Calculations on an O atom (bonded to 1 In and 2 Ga; 2.98 Å from the defect) at interstitial H (charge +1; as a hydroxyl; nearest metals Ga at 2.6 Å, Zn at 2.6 Å, In at 2.7 Å, In at 2.7 Å and In at 2.7 Å) in a-InGaZnO (In:Ga:Zn = 2:3:1) with DFT (r2SCAN) (remark: such values missed their lab check; a learned potential made the glass; the structure isn't a minimum in HSE06; includes a lasting rearrangement of the glass) yield a ¹⁷O C_Q of 5.35 MHz and a quadrupole asymmetry parameter η of 0.44.

With r2SCAN with semicore states, we obtain for a Zn atom (bonded to 4 O at 2.00 to 2.05 Å) in amorphous In-Ga-Zn oxide (In:Ga:Zn = 1:2:1) (defect-free, quenched sample 7) (remark: such values missed their lab check; a learned potential made the glass) a ⁶⁷Zn quadrupolar coupling constant C_Q of 10.8 MHz.

With HSE06 on r2SCAN geometries, we obtain for Co on Ga's site at the perfect basal screw dislocation in GaN (P63mc) (Burgers vector 1/3⟨11-20⟩, line along ⟨11-20⟩, core structure: shuffle set, in the middle of a six-membered ring, one defect per 12.7 Å of line) (remark: the same calculation in r2SCAN missed its lab check in Si) a binding energy to the dislocation in charge state -1 (positive = attractive) of 0.67 eV, a binding energy to the dislocation in charge state +1 (positive = attractive) of 1.09 eV and a binding energy to the dislocation in charge state 0 (positive = attractive) of 0.49 eV.

With transition-state theory with Eckart tunneling on r2SCAN-D4//ωB97X-D3(BJ), we obtain for the gas-phase protolysis Ta(CH3)3Cl2 + HCl → Ta(CH3)2Cl3 + CH4 (remark: the same calculation in ωB97M-V missed its lab check on rates) a log10 of the high-pressure-limit rate constant (cm³ molecule⁻¹ s⁻¹) at 100 °C of -16.2, a log10 of the high-pressure-limit rate constant (cm³ molecule⁻¹ s⁻¹) at 200 °C of -15.5, a log10 of the high-pressure-limit rate constant (cm³ molecule⁻¹ s⁻¹) at 300 °C of -15.1 and a log10 of the high-pressure-limit rate constant (cm³ molecule⁻¹ s⁻¹) at 400 °C of -14.7.

Calculations on the V(O)–Y(Hf) center in ferroelectric orthorhombic hafnium dioxide (charge +2, spin 1/2, on the O site with 3 Hf at a mean 2.10 Å, about C1 symmetry, nucleus: Hf with 7 O at 2.05 to 2.21 Å, 2.13 Å from the atom with the most spin) with r2SCAN on HSE06 geometries (remark: the electron may be partly the host's own; the isotropic part lacks core polarization) yield a ¹⁷⁷Hf isotropic hyperfine parameter a_iso of -21.2 MHz and an axial part (A∥ − A_iso)/2 of the ¹⁷⁷Hf hyperfine tensor of 0.60 MHz.

With DD-r2SCAN + one-dimensional multiphonon theory with HSE06 coupling, we obtain for the H(i) defect in bromellite (beryllia) (μ_tot(q = +1) = 0 μB, μ_tot(q = 0) = 1 μB, q = 0 in a metastable atomic configuration) (remark: one charge is never the lowest (negative U); the carrier changes its orbital on the way; from an extrapolated curve; near or past the s-wave limit, so it only shows fast capture; such values missed their lab check badly, and real capture can be far faster) a direct multiphonon-emission cross section for conduction-band electron capture at 300 K, q = +1 of 7.6e-13 cm².

With PBEsol ΔSCF on r2SCAN geometries, we obtain for a Ta atom (bonded to 1 O at 2.08 Å, 5 N at 2.13 to 2.36 Å and 1 F at 2.18 Å; bonded to the added F; in the electrode's outer plane) at interstitial F (2.0 Å into the amorphous Al2O3 from the electrode's outer plane) in a stack of amorphous Al2O3 capacitor with TaN(001) electrodes and 4.8 excess O atoms per nm² (remark: atoms' shifts narrowly missed their lab check; one small model of the interface; the stack has a lower, rebuilt form) a Ta 4f BE shift vs. the same atom without the defect of 0.17 eV, a Ta 4f initial-state shift referenced to the same atom without the defect of 0.27 eV and a final-state component of the Ta 4f CLS vs. the same atom in the defect-free cell of -0.10 eV.

With HSE06 (partly with r2SCAN force constants) + T-matrix and Boltzmann transport, we obtain for interstitial Co in 3C-SiC (F-43m) (charge -1, no free-carrier scattering, 1e20 defects/cm³, 300 K, relaxation-time approximation) (remark: the same calculation in r2SCAN missed its lab check on dopants that give free carriers; the defect's scattering is probably a little low; may not be converged in the phonon mesh) a phonon frequency at 50% thermal conductivity accumulation of 2.7 THz and a phonon mean free path (MFP) at which cumulative κ reaches 50% of the total of 1100 nm.